CdP2 (Pna21) (+2% biaxial strain in the (100) plane, other dimensions held) was studied in GLLB-SC, where its electron band mass equals 0.58 m0. Within LDA, cubic BaTiO3 (Pm-3m) (at 12 GPa) is found to have an electron band mass of 0.52 m0. Experiment gives BaTiO3 (P4mm) an electron mass of 6.5 m_e (n-type).